First-principles data

With DFT-HSE06, we obtain for a Hg dopant on a Cd site (Hg_Cd) in Cd3Zn4Se7 in #146 (1 out of 6) a calculated widest gap in the density of states around E_F of 1.741 eV and a calculated HOMO-LUMO energy gap ΔE_HL of 1.741 eV.